r2SCAN+rVV10 predicts that Te2BiAsCl2 in No. 8 (remark: doubtful: it includes the strain energy of another functional's geometry) has a TeAsCl–TeBiCl mixing energy (P63mc endmembers as reference) of 1.072 meV per atom.